Crystal	Symmetry	Theory	Result
R3m NiS(11-20) on Fdd2 PtF4(010)	-	r2SCAN+rVV10	shortest distance across 1.93 Å
tetragonal Ba₂ZnGe₂O₇	P4̄2₁m, tetragonal	DFT-r2SCAN	work of adhesion to Ag(111) by r2SCAN 0.18 J/m²; energy of the interface with Ag(111) by r2SCAN 1.54 J/m²; wetting ratio with Ag(111) by r2SCAN 0.10